compound  symmetry  method  energy relative to the ordered P-62m structure [meV per atom]
Ba₂PbBr₃I₃  P-6  r2SCAN  -2.472